Computed values

Within OFR2, a S-for-As substitution (site 1 of 3) in Ga<sub>7</sub>BAs<sub>4</sub>Sb<sub>4</sub> (Amm2) (1 in 8) is found to have a computed gap between the highest occupied and lowest unoccupied levels of 0.000 eV.